According to ωB97M-V//PBE0-D3(BJ), the gas-phase reaction P(OtBu)3 + H2O → P(OH)(OtBu)2 + tBuOH (remark: not checked against measurements) has a heat of reaction at 298 K (ΔH, negative if exothermic) of 0.7 kJ mol⁻¹, a reaction free energy at 298 K and 1 bar of -12 kJ mol⁻¹, a reaction free energy at 500 K and 1 bar of -22 kJ mol⁻¹ and a reaction free energy at 700 K and 1 bar of -32 kJ mol⁻¹.

At the optB88-vdW//PBE0-D3(BJ) level, the gas-phase reaction Si(CH3)3(OC(CH3)(CHC(CH3)(O))) → Si(CH3)(OC(CH3)(CHC(CH3)(O))) + C2H6 (remark: not checked against measurements) shows a ΔH_rxn at 298 K of 125.3 kJ mol⁻¹.

At the ωB97M-V//PBE0-D3(BJ) level, the gas-phase reaction Al(N(CH3)2)2(dmap) → Al(N(CH3)2)2 + dmap (dmap: 1-dimethylamino-2-propoxide) (remark: not checked against measurements) shows a ΔH_rxn at 298 K of 581.1 kJ mol⁻¹.

According to CCSD(T)//PBE0-D3(BJ), the gas-phase reaction AlH2(hfac) → Al(hfac) + H2 (hfac: hexafluoroacetylacetonate) (remark: not checked against measurements) has a ΔH_rxn at 298 K of 132.0 kJ mol⁻¹.